DFT results

We ran DD-PBE0 on HSE06 geometries on an arsenic-on-nitrogen substitution complexed with an iron-on-gallium substitution in wurtzite GaN in #186 (charge +2, spin 5/2, about Cs symmetry, nucleus: Ga with 4 N at 1.95 to 1.96 Å, 5.81 Å from the atom with the most spin) (remark: a state with opposed spins is lower; not HSE06's ground state; the isotropic part lacks core polarization) and found that its Fermi contact term for ⁶⁹Ga is -4.68 MHz and its ⁶⁹Ga anisotropic hyperfine parameter b (A∥ = a + 2b) is 0.21 MHz.
We ran r²SCAN on HSE06 geometries on a beryllium-on-gallium substitution complexed with a vacant oxygen site in monoclinic Ga2O3 (charge 0, spin 1/2, on the Ga site with 4 O at a mean 1.84 Å and the O site with 3 Ga at a mean 1.91 Å, about Cs symmetry, nucleus: Ga with 6 O at 1.93 to 2.12 Å, 3.08 Å from the atom with the most spin, mean of 2 alike) (remark: this charge is never the stable one; the isotropic part lacks core polarization; in a test radical the isotropic part was over 25% off the all-electron value) and found that its Fermi contact term for ⁶⁹Ga is 54.5 MHz and its ⁶⁹Ga anisotropic hyperfine parameter b (A∥ = a + 2b) is 0.70 MHz.